{"formula": "rhombohedral lanthanum aluminate", "case": "Sr dopant on a La site, M_tot = 1 μ_B at q = 0, M_tot = 0 μ_B at q = -1", "xc": "DD-r2SCAN", "remark": "such values missed their lab check", "Eem for electron capture at q = 0 (vertical, if radiative) [eV]": 4.45, "vertical photoionization energy for hole emission from charge state 0 [eV]": 1.80}
{"formula": "hexagonal La2O3", "sg": "P-3m1", "case": "Fe on La's site, net spin 4 μB at charge -1 and 3 μB at charge -2", "xc": "r2SCAN meta-GGA", "remark": "it has rearranged away from the named sites; the host also self-traps holes; such energies were too low in their lab check", "Eem^vert (h⁺ capture, initial q = -2) [eV]": 1.95}
{"formula": "beta-Si3N4", "sg": "P63/m", "case": "Tc on Si's site, net spin 3 μB at charge -4 and 2 μB at charge -5", "xc": "HISS", "remark": "one charge is never the lowest (negative U); an unsure charge correction; such values missed their lab check", "Eem for electron capture at q = -4 (vertical, if radiative) [eV]": 0.78, "optical ionization energy (vertical) for electron detrapping from charge -5 [eV]": 2.02, "Eem^vert (h⁺ capture, initial q = -5) [eV]": 4.61, "vertical photoionization energy for hole emission from charge state -4 [eV]": 5.84}
{"formula": "monoclinic hafnium oxide", "case": "interstitial N atom adjacent to a Ti dopant on a Hf site, M_tot = 1 μ_B at q = +2, M_tot = 0 μ_B at q = +1", "xc": "HSE06 hybrid DFT", "remark": "a lower electronic state was found; the host also self-traps holes; such energies were too low in their lab check", "Eem^vert (h⁺ capture, initial q = +1) [eV]": 0.11, "vertical photoionization energy for hole emission from charge state +2 [eV]": 4.20}
{"formula": "beta-gallium oxide", "sg": "C2/m", "case": "interstitial H atom adjacent to a Fe dopant on a Ga site, at the Ga site with 6 O neighbors (average distance 2.00 Å), spin moment 5 μB in the +1 charge state and 4 μB in the 0 charge state, with the +1 charge state in a metastable structure", "xc": "r2SCAN meta-GGA", "remark": "the host also self-traps holes; such energies were too low in their lab check", "Eem^vert (h⁺ capture, initial q = 0) [eV]": 1.63}
{"formula": "cubic boron nitride", "case": "Ni dopant on a B site, M_tot = 3 μ_B at q = 0, M_tot = 2 μ_B at q = -1", "xc": "HSE06 hybrid DFT", "remark": "such energies were too low in their lab check", "Eem for electron capture at q = 0 (vertical, if radiative) [eV]": 2.61, "optical ionization energy (vertical) for electron detrapping from charge -1 [eV]": 3.53, "Eem^vert (h⁺ capture, initial q = -1) [eV]": 2.26, "vertical photoionization energy for hole emission from charge state 0 [eV]": 3.18}
{"formula": "baddeleyite (zirconia)", "case": "Se dopant on an O site, at the O site with 3 Zr neighbors (average distance 2.09 Å), spin moment 0 μB in the +8 charge state and 1 μB in the +7 charge state", "xc": "r2SCAN meta-GGA", "remark": "it has rearranged away from the named sites; one charge is never the lowest (negative U); an unsure charge correction; such energies were too low in their lab check", "Eem for electron capture at q = +8 (vertical, if radiative) [eV]": 2.06}
{"formula": "rutile (titanium dioxide)", "case": "Ti monovacancy, μ_tot(q = -2) = 0 μB, μ_tot(q = -3) = 1 μB, q = -3 in a metastable atomic configuration", "xc": "r2SCAN meta-GGA", "remark": "one charge is never the lowest (negative U); one charge would lose its carrier to a band; depends on the cell's size; the host also self-traps holes; such energies were too low in their lab check", "Eem^vert (h⁺ capture, initial q = -3) [eV]": 2.00}
{"formula": "ordered Hf0.5Zr0.5O2", "sg": "Pc", "case": "N dopant on an O site, O site, 2 Hf + 2 Zr neighbours at a mean 2.19 Å, net moment 0 μB at charge +5 and 1 μB at charge +4, metastable form at charge +5", "xc": "DD-r2SCAN", "remark": "it has rearranged away from the named sites; a lower electronic state was found; one charge is never the lowest (negative U); an unsure charge correction; a lower structure may be missing; such values missed their lab check", "Eem for electron capture at q = +5 (vertical, if radiative) [eV]": 4.34}
{"formula": "4H-silicon carbide", "sg": "P63mc", "case": "interstitial F atom adjacent to a Si monovacancy, Si(k) site, total magnetization 2 μ_B (q = -1) and 1 μ_B (q = -2)", "xc": "HISS", "remark": "the spin is unsure; such values missed their lab check", "Eem for electron capture at q = -1 (vertical, if radiative) [eV]": 0.35, "optical ionization energy (vertical) for electron detrapping from charge -2 [eV]": 1.33, "Eem^vert (h⁺ capture, initial q = -2) [eV]": 2.36, "vertical photoionization energy for hole emission from charge state -1 [eV]": 3.33}
{"formula": "zinc-blende GaAs", "sg": "F-43m", "case": "interstitial As, net spin 1 μB at charge 0 and 0 μB at charge -1, in a metastable form at charge 0", "xc": "HISS", "remark": "such values missed their lab check", "Eem for electron capture at q = 0 (vertical, if radiative) [eV]": 0.23, "optical ionization energy (vertical) for electron detrapping from charge -1 [eV]": 0.96, "Eem^vert (h⁺ capture, initial q = -1) [eV]": 0.75, "vertical photoionization energy for hole emission from charge state 0 [eV]": 1.48}
{"formula": "carbon (C)", "sg": "Fd-3m", "case": "vacancy adjacent to a vacancy, M_tot = 1 μ_B at q = +1, M_tot = 2 μ_B at q = 0", "xc": "HSE06 hybrid DFT", "remark": "the spin is unsure; such energies were too low in their lab check", "Eem for electron capture at q = +1 (vertical, if radiative) [eV]": 4.19, "optical ionization energy (vertical) for electron detrapping from charge 0 [eV]": 4.40, "Eem^vert (h⁺ capture, initial q = 0) [eV]": 0.89, "vertical photoionization energy for hole emission from charge state +1 [eV]": 1.11}
{"formula": "zircon-type hafnium silicate", "case": "Zn dopant on a Hf site, M_tot = 1 μ_B at q = +1, M_tot = 0 μ_B at q = 0", "xc": "HISS", "remark": "the same atoms are lower as another defect; such values missed their lab check", "Eem for electron capture at q = +1 (vertical, if radiative) [eV]": 5.51, "vertical photoionization energy for hole emission from charge state +1 [eV]": 2.70}
{"formula": "rutile tin dioxide", "sg": "P42/mnm", "case": "Pd dopant on a Sn site, M_tot = 1 μ_B at q = +1, M_tot = 0 μ_B at q = 0", "xc": "DD-r2SCAN", "remark": "such values missed their lab check", "Eem for electron capture at q = +1 (vertical, if radiative) [eV]": 2.04, "vertical photoionization energy for hole emission from charge state +1 [eV]": 1.95}
{"formula": "aluminum arsenide (AlAs)", "case": "Al monovacancy, M_tot = 3 μ_B at q = 0, M_tot = 2 μ_B at q = -1", "xc": "r2SCAN meta-GGA", "remark": "the spin is unsure; such energies were too low in their lab check", "Eem for electron capture at q = 0 (vertical, if radiative) [eV]": 1.07, "optical ionization energy (vertical) for electron detrapping from charge -1 [eV]": 1.46, "Eem^vert (h⁺ capture, initial q = -1) [eV]": 0.34, "vertical photoionization energy for hole emission from charge state 0 [eV]": 0.74}
{"formula": "zinc-blende GaP", "sg": "F-43m", "case": "Ti on Ga's site, net spin 0 μB at charge +1 and 1 μB at charge 0", "xc": "HISS", "remark": "such values missed their lab check", "Eem for electron capture at q = +1 (vertical, if radiative) [eV]": 1.94, "optical ionization energy (vertical) for electron detrapping from charge 0 [eV]": 2.33, "Eem^vert (h⁺ capture, initial q = 0) [eV]": 0.22, "vertical photoionization energy for hole emission from charge state +1 [eV]": 0.60}